VASP (PBE) predicts that a 10-µm-thick layer of hexagonal (2H) carbon with a dopant density of 1 × 10^16 cm^-3 has a breakdown voltage of 2140 V, a peak field at breakdown of 3.74 MV/cm and a field at which electrons ionise 10⁴ times per cm of 7.47 MV/cm.

VASP (PBE) gives a 2H-GaN film 10 microns thick doped at 1 x 10^16 cm^-3 a breakdown voltage of 1000 V, a peak field at breakdown of 1.97 MV/cm, a log10 of the tunnelling current at breakdown of -1.86 A/cm², an electrons' drift velocity at breakdown of 1.10 10⁷ cm/s and a holes' ionisation threshold of 3.05 eV.

VASP (mBJ) gives a 1-µm-thick GaP layer doped at 1 × 10¹⁵ cm⁻³ a breakdown voltage of 54.2 V and an electrons' drift velocity at breakdown of 0.666 10⁷ cm/s.

VASP (PBE) gives ZB-BN of thickness 10 µm with 1 × 10¹⁶ dopants per cm³ a breakdown voltage of 2970 V, a peak field at breakdown of 4.29 MV/cm, an electrons' drift velocity at breakdown of 1.56 10⁷ cm/s and a holes' ionisation threshold of 6.45 eV.